| Crystal | Case | Functional | Remark | Result |
|---|---|---|---|---|
| conversion of [MoO3(C2H4NO2)(OH)]²⁻ and C2H5NO2 to [MoO3(C2H4NO2)2]²⁻ and H2O in the aqueous phase | ligand, in any protonation state: glycinate | ωB97M-V/SMD//B3LYP-D4 with no outer waters | not checked against measurements, and ωB97M-V/SMD's mean absolute error on binding constants is 8.1 log units | common logarithm of the reaction equilibrium constant at 25 °C 4.6; standard reaction free energy ΔG° at 25 °C -26.4 kJ mol⁻¹ |
| reaction [TiCl3(OH)(H2O)2] + Cl⁻ + H⁺ ⇌ [TiCl4(H2O)2] + H2O in aqueous solution | - | r2SCAN-D4/SMD//B3LYP-D4 with 12 explicit outer waters | not checked against measurements, and ωB97M-V/SMD's mean absolute error on binding constants is 1.8 log units | common logarithm of the reaction equilibrium constant at 25 °C -7.9 |
| reaction [Si(OH)4] + C3H4O4 ⇌ [Si(C3H3O4)(OH)3(H2O)] in aqueous solution | ligand, in any protonation state: malonate | ωB97M-V/SMD//B3LYP-D4 with 12 explicit outer waters | not checked against measurements, and ωB97M-V/SMD's mean absolute error on binding constants is 1.8 log units | common logarithm of the reaction equilibrium constant at 25 °C -6.3; standard reaction free energy ΔG° at 25 °C 35.8 kJ mol⁻¹ |
| [Ge(C2H4NO2)(OH)3(H2O)](aq) + C2H5NO2 ⇌ [Ge(C2H4NO2)2(OH)2](aq) + 2 H2O | ligand, in any protonation state: glycinate | r2SCAN-D4/SMD//B3LYP-D4 with no outer waters | not checked against measurements, and ωB97M-V/SMD's mean absolute error on binding constants is 8.1 log units | common logarithm of the reaction equilibrium constant at 25 °C 7.2 |
| conversion of [SnF2(OH)2(H2O)2] to [SnF3(OH)(H2O)2] in water with uptake of HF and release of H2O | - | r2SCAN-D4/SMD//B3LYP-D4 with 12 explicit outer waters | not checked against measurements, and ωB97M-V/SMD's mean absolute error on binding constants is 1.8 log units | common logarithm of the reaction equilibrium constant at 25 °C 2.9 |
| the aqueous equilibrium [MoF2(OH)2(H2O)2] + HF ⇌ [MoF3(OH)(H2O)2] + H2O | - | PBE0-D3(BJ)/SMD//B3LYP-D4 with 12 explicit outer waters | not checked against measurements, and ωB97M-V/SMD's mean absolute error on binding constants is 1.8 log units | common logarithm of the reaction equilibrium constant at 25 °C 3.1 |
| aqueous equilibrium [B(OH)4]⁻ + H3PO4 ⇌ [B(HPO4)(OH)2]⁻ + 2 H2O | ligand, in any protonation state: phosphate | LC-ωPBE-D3(BJ)/SMD//B3LYP-D4 with no outer waters | not checked against measurements, and ωB97M-V/SMD's mean absolute error on binding constants is 8.1 log units | common logarithm of the reaction equilibrium constant at 25 °C 12.2 |
| the aqueous equilibrium [WO2(OH)2(H2O)2] + C3H4O4 ⇌ [WO2(C3H3O4)(OH)(H2O)] + 2 H2O | ligand, in any protonation state: malonate | ωB97M-V/SMD//B3LYP-D4 with 12 explicit outer waters plus a DLPNO-CCSD(T) correction found without them | not checked against measurements, and ωB97M-V/SMD's mean absolute error on binding constants is 1.8 log units | common logarithm of the reaction equilibrium constant at 25 °C 1.3 |
| reaction [SnCl2(OH)2(H2O)2] + Cl⁻ + H⁺ ⇌ [SnCl3(OH)(H2O)2] + H2O in aqueous solution | - | ωB97M-V/SMD//B3LYP-D4 with 12 explicit outer waters | not checked against measurements, and ωB97M-V/SMD's mean absolute error on binding constants is 1.8 log units | common logarithm of the reaction equilibrium constant at 25 °C 3.4; standard reaction free energy ΔG° at 25 °C -19.3 kJ mol⁻¹ |
| reaction [MoO2(OH)2(H2O)] + H4SiO4 ⇌ [MoO2(H3SiO4)(OH)(H2O)2] in aqueous solution | ligand, in any protonation state: silicate | r2SCAN-D4/SMD//B3LYP-D4 with 12 explicit outer waters | not checked against measurements, and ωB97M-V/SMD's mean absolute error on binding constants is 1.8 log units | common logarithm of the reaction equilibrium constant at 25 °C 2.4 |
| aqueous-phase conversion of [Ge(OH)5]⁻ to [Ge(C2O4)(OH)3(H2O)]⁻ by C2H2O4 with release of H2O | ligand, in any protonation state: oxalate | ωB97M-V/C-PCM//B3LYP-D4 with no outer waters | not checked against measurements, and ωB97M-V/SMD's mean absolute error on binding constants is 8.1 log units | common logarithm of the reaction equilibrium constant at 25 °C 13.9 |
| reaction [SnCl3(OH)(H2O)2] + Cl⁻ + H⁺ ⇌ [SnCl4(H2O)2] + H2O in aqueous solution | - | DLPNO-CCSD(T)/CBS//B3LYP-D4 plus ωB97M-V/SMD solvation with no outer waters and a literature proton hydration energy | not checked against measurements, and ωB97M-V/SMD's mean absolute error on binding constants is 8.1 log units | common logarithm of the reaction equilibrium constant at 25 °C 7.9 |
| conversion of [Hf(OH)4(H2O)2] to [Hf(NH3)(OH)4(H2O)] in water with uptake of NH3 and release of H2O | - | ωB97M-V/SMD//B3LYP-D4 with 12 explicit outer waters | not checked against measurements, and ωB97M-V/SMD's mean absolute error on binding constants is 1.8 log units | common logarithm of the reaction equilibrium constant at 25 °C 2.1; standard reaction free energy ΔG° at 25 °C -12.1 kJ mol⁻¹ |
| conversion of [MoO2(H3SiO4)(OH)(H2O)2] to [MoO2(H3SiO4)2(H2O)2] in water with uptake of H4SiO4 and release of H2O | ligand, in any protonation state: silicate | r2SCAN-D4/SMD//B3LYP-D4 with 12 explicit outer waters | not checked against measurements, and ωB97M-V/SMD's mean absolute error on binding constants is 1.8 log units | common logarithm of the reaction equilibrium constant at 25 °C -0.6 |
| the aqueous equilibrium [TeO(OH)5]⁻ + C2H5NO2 ⇌ [TeO(C2H4NO2)(OH)4]⁻ + H2O | ligand, in any protonation state: glycinate | PBE0-D3(BJ)/SMD//B3LYP-D4 with 12 explicit outer waters | not checked against measurements, and ωB97M-V/SMD's mean absolute error on binding constants is 1.8 log units | common logarithm of the reaction equilibrium constant at 25 °C -4.8 |
| conversion of [WO2(OH)2(H2O)2] to [WO2(H3SiO4)(OH)(H2O)2] in water with uptake of H4SiO4 and release of H2O | ligand, in any protonation state: silicate | ωB97M-V/C-PCM//B3LYP-D4 with no outer waters | not checked against measurements, and ωB97M-V/SMD's mean absolute error on binding constants is 8.1 log units | common logarithm of the reaction equilibrium constant at 25 °C 2.8 |
| uptake of dissolved HF by the aqueous [VOF(OH)(H2O)3]⁺ cation to form [VOF2(H2O)3]⁺ with loss of one H2O | - | r2SCAN-D4/SMD//B3LYP-D4 with 12 explicit outer waters | not checked against measurements, and ωB97M-V/SMD's mean absolute error on binding constants is 1.8 log units | common logarithm of the reaction equilibrium constant at 25 °C 1.3 |
| aqueous equilibrium [WO3(OH)]⁻ + C6H6O2 ⇌ [WO2(C6H4O2)(OH)(H2O)]⁻ | ligand, in any protonation state: catecholate | DLPNO-CCSD(T)/CBS//B3LYP-D4 plus ωB97M-V/SMD solvation with no outer waters | not checked against measurements, and ωB97M-V/SMD's mean absolute error on binding constants is 8.1 log units | common logarithm of the reaction equilibrium constant at 25 °C 3.4 |
| [TiO(H2O)5]²⁺ + C2H4O2 ⇌ [TiO(C2H4O2)(H2O)4]²⁺ + H2O in water | ligand, in any protonation state: acetate | r2SCAN-D4/SMD//B3LYP-D4 with no outer waters | not checked against measurements, and ωB97M-V/SMD's mean absolute error on binding constants is 8.1 log units | common logarithm of the reaction equilibrium constant at 25 °C -2.7 |
| aqueous equilibrium [NbO(O2)2(H2O)2]⁻ + H2O2 ⇌ [Nb(O2)3(H2O)]⁻ + 2 H2O | ligand, in any protonation state: peroxide | ωB97M-V/SMD//B3LYP-D4 with 12 explicit outer waters | not checked against measurements, and ωB97M-V/SMD's mean absolute error on binding constants is 1.8 log units | common logarithm of the reaction equilibrium constant at 25 °C 1.4; standard reaction free energy ΔG° at 25 °C -7.9 kJ mol⁻¹ |
| reaction [Si(C3H3O4)(OH)3] + C3H4O4 ⇌ [Si(C3H2O4)(C3H3O4)(OH)(H2O)2] in aqueous solution | ligand, in any protonation state: malonate | ωB97M-V/SMD//B3LYP-D4 with no outer waters | not checked against measurements, and ωB97M-V/SMD's mean absolute error on binding constants is 8.1 log units | common logarithm of the reaction equilibrium constant at 25 °C -10.0; standard reaction free energy ΔG° at 25 °C 57.0 kJ mol⁻¹ |
| uptake of dissolved HF by the aqueous [VO2(H2O)4]⁺ cation to form [VOF(OH)(H2O)3]⁺ with loss of one H2O | - | ωB97M-V/SMD//B3LYP-D4 with 12 explicit outer waters | not checked against measurements, and ωB97M-V/SMD's mean absolute error on binding constants is 1.8 log units | common logarithm of the reaction equilibrium constant at 25 °C 0.8; standard reaction free energy ΔG° at 25 °C -4.7 kJ mol⁻¹ |
| conversion of [MoO(OH)3(H2O)] to [MoO(NH2OH)(OH)3] in water with uptake of NH2OH and release of H2O | ligand, in any protonation state: hydroxylamine | ωB97M-V/C-PCM//B3LYP-D4 with no outer waters | not checked against measurements, and ωB97M-V/SMD's mean absolute error on binding constants is 8.1 log units | common logarithm of the reaction equilibrium constant at 25 °C 6.5 |
| conversion of [WO2F2(OH)2]²⁻ and HF to [WO2F3(OH)]²⁻ and H2O in the aqueous phase | - | LC-ωPBE-D3(BJ)/SMD//B3LYP-D4 with no outer waters | not checked against measurements, and ωB97M-V/SMD's mean absolute error on binding constants is 8.1 log units | common logarithm of the reaction equilibrium constant at 25 °C 9.4 |
| formation of [WO3(H2SiO4)(H2O)]²⁻ from [WO4]²⁻ and H4SiO4 in aqueous solution | ligand, in any protonation state: silicate | ωB97M-V/SMD//B3LYP-D4 with 12 explicit outer waters | not checked against measurements, and ωB97M-V/SMD's mean absolute error on binding constants is 1.8 log units | common logarithm of the reaction equilibrium constant at 25 °C -7.2; standard reaction free energy ΔG° at 25 °C 41.0 kJ mol⁻¹ |
| aqueous-phase conversion of [WO2F3(H2O)]⁻ to [WOF4(OH)]⁻ by HF with release of H2O | - | PBE0-D3(BJ)/SMD//B3LYP-D4 with 12 explicit outer waters | not checked against measurements, and ωB97M-V/SMD's mean absolute error on binding constants is 1.8 log units | common logarithm of the reaction equilibrium constant at 25 °C -2.2 |
| [TaO(OH)3(H2O)2](aq) + C4H6O6 ⇌ [Ta(C4H4O6)(OH)3(H2O)](aq) + 2 H2O | ligand, in any protonation state: L-tartrate | ωB97M-V/SMD//B3LYP-D4 with no outer waters | not checked against measurements, and ωB97M-V/SMD's mean absolute error on binding constants is 8.1 log units | common logarithm of the reaction equilibrium constant at 25 °C 12.5; standard reaction free energy ΔG° at 25 °C -71.2 kJ mol⁻¹ |
| reaction [MoO(OH)3(H2O)] + NH3 ⇌ [MoO(NH3)(OH)3(H2O)] in aqueous solution | - | ωB97M-V/SMD//B3LYP-D4 with 12 explicit outer waters | not checked against measurements, and ωB97M-V/SMD's mean absolute error on binding constants is 1.8 log units | common logarithm of the reaction equilibrium constant at 25 °C 4.1; standard reaction free energy ΔG° at 25 °C -23.2 kJ mol⁻¹ |
| [Ti(OH)4(H2O)2](aq) + C6H6O3 ⇌ [Ti(C6H5O3)(OH)3(H2O)](aq) + 2 H2O | ligand, in any protonation state: maltolate | r2SCAN-D4/SMD//B3LYP-D4 with 12 explicit outer waters | not checked against measurements, and ωB97M-V/SMD's mean absolute error on binding constants is 1.8 log units | common logarithm of the reaction equilibrium constant at 25 °C 12.6 |
| aqueous-phase conversion of [Si(C2O4)(OH)3]⁻ to [Si(C2O4)2(OH)(H2O)]⁻ by C2H2O4 with release of H2O | ligand, in any protonation state: oxalate | r2SCAN-D4/SMD//B3LYP-D4 with no outer waters | not checked against measurements, and ωB97M-V/SMD's mean absolute error on binding constants is 8.1 log units | common logarithm of the reaction equilibrium constant at 25 °C 3.2 |
| conversion of [Zr(OH)4(H2O)2] to [ZrF(OH)3(H2O)2] in water with uptake of HF and release of H2O | - | PBE0-D3(BJ)/SMD//B3LYP-D4 with 12 explicit outer waters | not checked against measurements, and ωB97M-V/SMD's mean absolute error on binding constants is 1.8 log units | common logarithm of the reaction equilibrium constant at 25 °C 5.4 |
| conversion of [Hf(HPO4)(OH)2(H2O)3] to [Hf(HPO4)(H2PO4)(OH)(H2O)3] in water with uptake of H3PO4 and release of H2O | ligand, in any protonation state: phosphate | ωB97M-V/SMD//B3LYP-D4 with no outer waters | not checked against measurements, and ωB97M-V/SMD's mean absolute error on binding constants is 8.1 log units | common logarithm of the reaction equilibrium constant at 25 °C 10.0; standard reaction free energy ΔG° at 25 °C -57.2 kJ mol⁻¹ |